{"compound": "monoclinic Mn2AuN", "space_group": "P21/m", "method": "DFT-r2SCAN", "Vzz at the N nucleus [×10²¹ V/m²]": -0.53, "EFG asymmetry parameter η at the N site": 0.20, "abs(CQ) for N [MHz]": 0.264, "position of the highest-frequency peak in the nitrogen NQR spectrum [MHz]": 0.211}
{"compound": "Sr3GaSb", "space_group": "C2/m", "method": "r2SCAN+rVV10", "Vzz at the Ga nucleus [×10²¹ V/m²]": -2.71, "EFG asymmetry parameter η at the Ga site": 0.22, "abs(CQ) for Ga [MHz]": 11.2, "position of the highest-frequency peak in the gallium NQR spectrum [MHz]": 5.66, "Vzz at the Sb nucleus [×10²¹ V/m²]": 6.98, "EFG asymmetry parameter η at the Sb site": 0.39}
{"compound": "tetragonal NbNiRu2", "space_group": "P4/mmm", "method": "DFT-r2SCAN", "Vzz at the Nb nucleus [×10²¹ V/m²]": -0.60, "EFG asymmetry parameter η at the Nb site": 0.00, "abs(CQ) for Nb [MHz]": 4.65, "position of the highest-frequency peak in the niobium NQR spectrum [MHz]": 0.774, "Vzz at the Ni nucleus [×10²¹ V/m²]": 0.81, "EFG asymmetry parameter η at the Ni site": 0.00}
{"compound": "GdNi2P2", "space_group": "I4/mmm", "method": "DFT-r2SCAN", "Vzz at the Gd nucleus [×10²¹ V/m²]": -2.91, "EFG asymmetry parameter η at the Gd site": 0.01, "abs(CQ) for Gd [MHz]": 89.3, "position of the highest-frequency peak in the gadolinium NQR spectrum [MHz]": 44.6, "Vzz at the Ni nucleus [×10²¹ V/m²]": 1.34, "EFG asymmetry parameter η at the Ni site": 0.03}
{"compound": "trigonal Mg2Ti4CN", "space_group": "P-3m1", "method": "DFT-r2SCAN", "Vzz at the N nucleus [×10²¹ V/m²]": -0.28, "EFG asymmetry parameter η at the N site": 0.00, "abs(CQ) for N [MHz]": 0.140, "position of the highest-frequency peak in the nitrogen NQR spectrum [MHz]": 0.105}
{"compound": "trigonal PbCoOsO6", "space_group": "P312", "method": "r2SCAN+U", "Vzz at the O nucleus [×10²¹ V/m²]": -5.07, "EFG asymmetry parameter η at the O site": 0.50, "abs(CQ) for O [MHz]": 3.14, "position of the highest-frequency peak in the oxygen NQR spectrum [MHz]": 0.902}
{"compound": "MnCo2Ru", "space_group": "P4/mmm", "method": "DFT-r2SCAN", "Vzz at the Mn nucleus [×10²¹ V/m²]": 2.37, "EFG asymmetry parameter η at the Mn site": 0.00, "abs(CQ) for Mn [MHz]": 18.9, "position of the highest-frequency peak in the manganese NQR spectrum [MHz]": 5.66, "Vzz at the Co nucleus [×10²¹ V/m²]": 1.21, "EFG asymmetry parameter η at the Co site": 0.77}
{"compound": "orthorhombic C4H4N2O10V4Zn", "space_group": "Cmcm", "method": "r2SCAN+rVV10", "Vzz at the Zn nucleus [×10²¹ V/m²]": -4.89, "EFG asymmetry parameter η at the Zn site": 0.16, "abs(CQ) for Zn [MHz]": 14.4, "position of the highest-frequency peak in the zinc NQR spectrum [MHz]": 4.31, "Vzz at the V nucleus [×10²¹ V/m²]": 6.39, "EFG asymmetry parameter η at the V site": 0.39}
{"compound": "orthorhombic Y7SbAs5", "space_group": "Cmcm", "method": "r2SCAN+rVV10", "Vzz at the Sb nucleus [×10²¹ V/m²]": -10.3, "EFG asymmetry parameter η at the Sb site": 0.96, "abs(CQ) for Sb [MHz]": 135, "position of the highest-frequency peak in the antimony NQR spectrum [MHz]": 36.0}
{"compound": "CsGaS2-mC16", "method": "r2SCAN+rVV10", "Vzz at the Cs nucleus [×10²¹ V/m²]": 6.64, "EFG asymmetry parameter η at the Cs site": 0.28, "abs(CQ) for Cs [MHz]": 0.551, "position of the highest-frequency peak in the cesium NQR spectrum [MHz]": 0.117, "Vzz at the Ga nucleus [×10²¹ V/m²]": -1.53, "EFG asymmetry parameter η at the Ga site": 0.14}
{"compound": "AgBiCdF6", "space_group": "P-6", "method": "DFT-r2SCAN", "Vzz at the Cd nucleus [×10²¹ V/m²]": -4.72, "EFG asymmetry parameter η at the Cd site": 0.00}
{"compound": "olivine-type CaYbInS4", "method": "r2SCAN+rVV10", "Vzz at the Ca nucleus [×10²¹ V/m²]": 0.21, "EFG asymmetry parameter η at the Ca site": 0.89, "abs(CQ) for Ca [MHz]": 0.204, "position of the highest-frequency peak in the calcium NQR spectrum [MHz]": 0.040, "Vzz at the In nucleus [×10²¹ V/m²]": 6.02, "EFG asymmetry parameter η at the In site": 0.83}
{"compound": "hexagonal Sr2Au3Al6", "space_group": "P-62m", "method": "DFT-r2SCAN", "Vzz at the Sr nucleus [×10²¹ V/m²]": -1.31, "EFG asymmetry parameter η at the Sr site": 0.00, "abs(CQ) for Sr [MHz]": 9.66, "position of the highest-frequency peak in the strontium NQR spectrum [MHz]": 1.61}
{"compound": "monoclinic K3Tl3RuO8", "space_group": "C2/m", "method": "DFT-r2SCAN", "Vzz at the Ru nucleus [×10²¹ V/m²]": 6.24, "EFG asymmetry parameter η at the Ru site": 0.77, "abs(CQ) for Ru [MHz]": 69.4, "position of the highest-frequency peak in the ruthenium NQR spectrum [MHz]": 19.1}
{"compound": "PdAu2Bi2", "space_group": "C2/m", "method": "DFT-r2SCAN", "Vzz at the Pd nucleus [×10²¹ V/m²]": -3.30, "EFG asymmetry parameter η at the Pd site": 0.08, "abs(CQ) for Pd [MHz]": 52.6, "position of the highest-frequency peak in the palladium NQR spectrum [MHz]": 15.8}
{"compound": "monoclinic ZnNbO3F", "space_group": "C2/m", "method": "DFT-r2SCAN", "Vzz at the Zn nucleus [×10²¹ V/m²]": -6.57, "EFG asymmetry parameter η at the Zn site": 0.56, "abs(CQ) for Zn [MHz]": 19.4, "position of the highest-frequency peak in the zinc NQR spectrum [MHz]": 5.51, "Vzz at the Nb nucleus [×10²¹ V/m²]": 4.96, "EFG asymmetry parameter η at the Nb site": 0.13}
{"compound": "KTaCl6", "space_group": "C2/c", "method": "r2SCAN+rVV10", "Vzz at the K nucleus [×10²¹ V/m²]": 0.116, "EFG asymmetry parameter η at the K site": 0.70, "abs(CQ) for K [MHz]": 0.170, "position of the highest-frequency peak in the potassium NQR spectrum [MHz]": 0.092, "Vzz at the Ta nucleus [×10²¹ V/m²]": 0.40, "EFG asymmetry parameter η at the Ta site": 0.87}
{"compound": "tetragonal YMg2CBi", "space_group": "P4/mmm", "method": "DFT-r2SCAN", "Vzz at the Y nucleus [×10²¹ V/m²]": -21.7, "EFG asymmetry parameter η at the Y site": 0.00, "Vzz at the Mg nucleus [×10²¹ V/m²]": -4.94, "EFG asymmetry parameter η at the Mg site": 0.18, "abs(CQ) for Mg [MHz]": 23.8, "position of the highest-frequency peak in the magnesium NQR spectrum [MHz]": 7.08}
{"compound": "trigonal TaNbGaC", "space_group": "P-3m1", "method": "DFT-r2SCAN", "Vzz at the Ta nucleus [×10²¹ V/m²]": 8.11, "EFG asymmetry parameter η at the Ta site": 0.00, "abs(CQ) for Ta [MHz]": 622, "position of the highest-frequency peak in the tantalum NQR spectrum [MHz]": 133, "Vzz at the Nb nucleus [×10²¹ V/m²]": 3.65, "EFG asymmetry parameter η at the Nb site": 0.00}
{"compound": "rhombohedral LiNi2TeO6", "space_group": "R3", "method": "r2SCAN+U", "Vzz at the Li nucleus [×10²¹ V/m²]": 0.067, "EFG asymmetry parameter η at the Li site": 0.42, "abs(CQ) for Li [MHz]": 0.065, "position of the highest-frequency peak in the lithium NQR spectrum [MHz]": 0.033, "Vzz at the Te nucleus [×10²¹ V/m²]": 4.85, "EFG asymmetry parameter η at the Te site": 0.12}
{"compound": "monoclinic La2BiRhO6", "space_group": "P21/c", "method": "DFT-r2SCAN", "Vzz at the La nucleus [×10²¹ V/m²]": -14.1, "EFG asymmetry parameter η at the La site": 0.48, "abs(CQ) for La [MHz]": 70.4, "position of the highest-frequency peak in the lanthanum NQR spectrum [MHz]": 14.7, "Vzz at the Bi nucleus [×10²¹ V/m²]": 6.52, "EFG asymmetry parameter η at the Bi site": 0.99}
{"compound": "monoclinic SrAlSn3", "space_group": "C2/m", "method": "DFT-r2SCAN", "Vzz at the Sr nucleus [×10²¹ V/m²]": 1.51, "EFG asymmetry parameter η at the Sr site": 0.86, "abs(CQ) for Sr [MHz]": 11.1, "position of the highest-frequency peak in the strontium NQR spectrum [MHz]": 1.74, "Vzz at the Al nucleus [×10²¹ V/m²]": -1.59, "EFG asymmetry parameter η at the Al site": 0.12}
{"compound": "hexagonal La5Ge3S", "space_group": "P63/mcm", "method": "DFT-r2SCAN", "Vzz at the Ge nucleus [×10²¹ V/m²]": 7.11, "EFG asymmetry parameter η at the Ge site": 0.06, "abs(CQ) for Ge [MHz]": 33.7, "position of the highest-frequency peak in the germanium NQR spectrum [MHz]": 5.62, "Vzz at the S nucleus [×10²¹ V/m²]": -0.45, "EFG asymmetry parameter η at the S site": 0.00}
{"compound": "AuCu3-type NdPt3", "method": "DFT-r2SCAN", "Vzz at the Nd nucleus [×10²¹ V/m²]": 0.00}
{"compound": "orthorhombic BiNb4Se8", "space_group": "Imm2", "method": "DFT-r2SCAN", "Vzz at the Bi nucleus [×10²¹ V/m²]": -9.34, "EFG asymmetry parameter η at the Bi site": 0.81, "abs(CQ) for Bi [MHz]": 95.3, "position of the highest-frequency peak in the bismuth NQR spectrum [MHz]": 15.0}
{"compound": "Na4NiPoO6", "space_group": "P-1", "method": "r2SCAN+U", "Vzz at the Ni nucleus [×10²¹ V/m²]": 1.23, "EFG asymmetry parameter η at the Ni site": 0.66, "abs(CQ) for Ni [MHz]": 4.80, "position of the highest-frequency peak in the nickel NQR spectrum [MHz]": 2.57, "Vzz at the Po nucleus [×10²¹ V/m²]": -4.80, "EFG asymmetry parameter η at the Po site": 0.37}
{"compound": "tetragonal Ba2Au3Sn4Sb", "space_group": "P-4m2", "method": "DFT-r2SCAN", "Vzz at the Ba nucleus [×10²¹ V/m²]": -2.90, "EFG asymmetry parameter η at the Ba site": 0.27, "abs(CQ) for Ba [MHz]": 16.6, "position of the highest-frequency peak in the barium NQR spectrum [MHz]": 8.38, "Vzz at the Sb nucleus [×10²¹ V/m²]": -19.5, "EFG asymmetry parameter η at the Sb site": 0.00}
{"compound": "orthorhombic Y3AgIn", "space_group": "Cmcm", "method": "DFT-r2SCAN", "Vzz at the Ag nucleus [×10²¹ V/m²]": -3.18, "EFG asymmetry parameter η at the Ag site": 0.09, "Vzz at the In nucleus [×10²¹ V/m²]": 1.62, "EFG asymmetry parameter η at the In site": 0.15, "abs(CQ) for In [MHz]": 30.3, "position of the highest-frequency peak in the indium NQR spectrum [MHz]": 5.04}
{"compound": "Hf2SbAs", "space_group": "P63/mmc", "method": "DFT-r2SCAN", "Vzz at the Hf nucleus [×10²¹ V/m²]": -6.21, "EFG asymmetry parameter η at the Hf site": 0.00, "abs(CQ) for Hf [MHz]": 506, "position of the highest-frequency peak in the hafnium NQR spectrum [MHz]": 109, "Vzz at the Sb nucleus [×10²¹ V/m²]": -2.62, "EFG asymmetry parameter η at the Sb site": 0.00}
{"compound": "tetragonal Sr2RhPd3In4", "space_group": "P-4m2", "method": "DFT-r2SCAN", "Vzz at the Sr nucleus [×10²¹ V/m²]": -0.92, "EFG asymmetry parameter η at the Sr site": 0.77, "abs(CQ) for Sr [MHz]": 6.76, "position of the highest-frequency peak in the strontium NQR spectrum [MHz]": 1.07, "Vzz at the Rh nucleus [×10²¹ V/m²]": 0.41, "EFG asymmetry parameter η at the Rh site": 0.00}
{"compound": "triclinic C6H14N2O2Si", "space_group": "P-1", "method": "r2SCAN+rVV10", "Vzz at the Si nucleus [×10²¹ V/m²]": -4.38, "EFG asymmetry parameter η at the Si site": 0.86}
{"compound": "orthorhombic Cr6NiIr5", "space_group": "Immm", "method": "DFT-r2SCAN", "Vzz at the Ni nucleus [×10²¹ V/m²]": -0.94, "EFG asymmetry parameter η at the Ni site": 0.91, "abs(CQ) for Ni [MHz]": 3.67, "position of the highest-frequency peak in the nickel NQR spectrum [MHz]": 2.07}